Experimentally, Co (Fm-3m) has a mean surface energy of 2.282 J/m² (high temperature, near melting point). Within r2SCAN, a (10-10)-oriented surface of Co (cobalt metal) (P6/mmm, No. 191) (11.2 Å film) (remark: doubtful: it includes the strain energy of another functional's geometry) is found to have a surface energy of 2.32 J/m2. A (1 0 0)-oriented surface of Sc4AsS3 (I4/mmm, No. 139) (13.1 Å film) was studied in HSE06 (remark: doubtful: it includes the strain energy of another functional's geometry), where its surface energy equals 0.58 J/m2.